First-principles data

According to r²SCAN, La3Cu2In9 (Immm) has an ε1 at 633 nm of -3.4 and an ε″(633 nm) of 23. At the r²SCAN+rVV10 level, CaZrCl6 (C2/m) shows a density-of-states mass md* for holes of 5.9 m_e, a Nv at 300 K of 3.6e+20 cm⁻³ and an energy separation ΔE to the next valence band of 0.03 eV. According to r²SCAN, Hf2FeCo (P4/mmm) has an intensity reflection coefficient at 450 nm of 50 %, an intensity reflection coefficient at 550 nm of 48 %, an intensity reflection coefficient at 633 nm of 45 % and an intensity reflection coefficient at 650 nm of 44 %. At the r²SCAN+rVV10 level, Sr6Bi2PN (P21/c) shows a 2p-projected electron count per N site in the occupied bands of 4.9 and a nitrogen 2p band centre (filled states only, valence band top at zero) of -1.26 eV. According to r²SCAN, Ag4SbS5 (I4/m) has an average net Bader charge per Ag atom of 0.54 e, an average net Bader charge per Sb atom of 1.49 e and an average net Bader charge per S atom of -0.73 e. According to r²SCAN, Zr6Rh2N (P21/c) has a ħω_p of 1.68 eV, a vF,rms of 1.80 ×10⁵ m/s, a ρλ of 33.5 ×10⁻¹⁶ Ω m², a lowest Drude plasma frequency of 1.43 eV, an ωp,max of 1.88 eV and a best-axis ρλ of 27.2 ×10⁻¹⁶ Ω m². At the r²SCAN level, SmFeSb3 (Pbcm) shows a resistivity × MFP, worst axis of 339 ×10⁻¹⁶ Ω m². At the r²SCAN level, Rb3TlAc2O6 (C2/m) shows an electron effective mass at 8° from the a axis of 0.48 m_e, an effective mass of electrons along the crystallographic b axis of 0.51 m_e and an effective electron mass at 8° to the ab-plane normal of 0.59 m_e. At the r²SCAN level, Y2ScAuN (P4/mmm) shows an interband imaginary permittivity ε″ at 3 eV of 8.2 and an interband imaginary permittivity ε″ at 5 eV of 6.7. At the r²SCAN level, Ag8Zn4Bi (I4/mmm) shows a K0 of 95 GPa. At the r²SCAN level, Fr2BaAm2O7 (I4/mmm) shows a largest on-site spin moment (sphere-integrated) of 3.81 Bohr magnetons. At the r²SCAN+U shifted to the HSE06 gap level, V3O2(BO3) (P21212) shows a refractive index na at 589 nm of 1.80, a b-axis refractive index at 589 nm of 1.95 and a refractive index nc at 589 nm of 1.93. According to r²SCAN shifted to the HSE06 gap, PbSn(PO4)2 (P21/c) has a n(0) of 1.78, a high-frequency relative permittivity of 3.16, a 589 nm refractive index of 1.80, a long-wavelength refractive-index anisotropy of 0.018, a refractive-index anisotropy at 589 nm of 0.019 and a Vd of 47. According to r²SCAN, Fr2RuF6 (P-3m1) has a nearest-neighbour Ru–F distance of 1.93 Å and a nearest-neighbour Fr–F distance of 3.21 Å. According to r²SCAN+rVV10, the 119Sn Mössbauer spectrum of Pb2SnAt6 (C2/m) has a Sn Mössbauer isomer shift with respect to CaSnO3 or SnO2 of 3.92 mm/s, an electric quadrupole splitting at the tin nucleus of -0.02 mm/s, an electric field gradient Vzz at Sn of 0.23 ×10²¹ V/m² and an EFG asymmetry parameter η at the Sn site of 0.75. At the r²SCAN level, BaPtO3 (barium platinate) (C2/m) shows a rigidity modulus of 31.1 GPa, a Young's modulus (Y) of 83.0 GPa, a Poisson's ratio of 0.34, a mass per unit volume of 8.20 g/cc, a modulus of hydrostatic compression of 77.8 GPa and a universal anisotropy index A^U of 3.8. According to r²SCAN, ZnMnScS4 (Imma) has a magnetisation μ0M of 0.34 T and a spin polarisation P(EF) of 100 %. According to r²SCAN, ZrZnGe (I4/mmm) has a ħω_p of 4.13 eV, a vF,rms of 5.56 ×10⁵ m/s, a ρλ of 17.7 ×10⁻¹⁶ Ω m², a lowest Drude plasma frequency of 3.11 eV, an ωp,max of 4.56 eV and a best-axis ρλ of 15.0 ×10⁻¹⁶ Ω m². At the r²SCAN+rVV10 level, AgVTe4 (C2/m) shows a theoretical electronic band gap Eg with SOC included of 0.00 eV. According to r²SCAN, Au6GaGe (P-1) has a D(EF) with spin-orbit interaction of 0.33 per eV per atom. According to r²SCAN+U, rutile-type ferrous fluoride has an electric field gradient Vzz at Fe of 16.4 ×10²¹ V/m², an EFG asymmetry parameter η at the Fe site of 0.28, an electric field gradient Vzz at F of -6.01 ×10²¹ V/m² and an EFG asymmetry parameter η at the F site of 0.51. At the r²SCAN+rVV10 level, CsLuSe2 (P63/mmc) shows an energy separation ΔE to the next valence band of 0.00 eV. At the r²SCAN level, Sc4PdAgGa2 (R-3m) shows a resistivity × MFP, worst axis of 19.2 ×10⁻¹⁶ Ω m². At the r²SCAN level, Ac2TiP2N6 (R-3m) shows an average net Bader charge per Ac atom of 2.15 e, an average net Bader charge per Ti atom of 2.21 e, an average net Bader charge per P atom of 2.75 e and an average net Bader charge per N atom of -2.00 e.